Formula, System, Functional, Remark, "Segregation energy E_seg (zero: solute substituting in bulk NiSi2, negative: bound) [eV]"
antimony substituting for silicon at the Σ5 (310)[001] symmetric tilt grain boundary in fluorite NiSi2, "substituting on the most compressed Si site, one solute atom per 0.92 nm²", DFT (r2SCAN), not checked against measurements, 0.12